Computed values

Task: estimate the DFT-PBEsol result for a (11-20) slab of w-AlN (6.3 Å thick).
Answer: E_vac − E_CBM 3.14 eV
Experimentally, AlN (wurtzite, P63mc) has an electron affinity of 1.9 eV (298 K).

Task: estimate the rev-vdW-DF2 result for an atomically thin sheet of CdI2-type NiO2 (1-layer-thick film).
Answer: E_vac − E_CBM 7.15 eV

Task: estimate the PBE0@PBE result for a sheet of SnPb3O4 (space group I4mm) (2 layers) (remark: doubtful).
Answer: E_vac − E_CBM 1.50 eV

Task: estimate the DFT-r2SCAN result for a (010) slab of orthorhombic ordered AlAs0.5P0.5 (space group #26) (20.4 Å thick).
Answer: E_vac − E_CBM 3.93 eV

Task: estimate the HSE06@PBE result for a (11-20) slab of trigonal Al2BAs3 (space group #156) (5.7 Å thick) (remark: doubtful: the step to a band edge, which was taken from another method's bands, may not hold here).
Answer: E_vac − E_CBM 4.22 eV

Q: What does HSE06@PBE give for a (001) slab of orthorhombic CsI3 (space group #62) (5.0 Å thick)?
A: The E_vac − E_CBM is 3.68 eV.

Q: What does PBE+U give for the (110) surface of Cs2NiO2 (space group I4/mmm) (12.3 Å film)?
A: The E_vac − E_CBM is 1.09 eV.

Task: estimate the DFT-PBE result for a (100) slab of monoclinic ordered Hf0.5Ti0.5O2 (space group #12) (10.3 Å thick).
Answer: E_vac − E_CBM 3.68 eV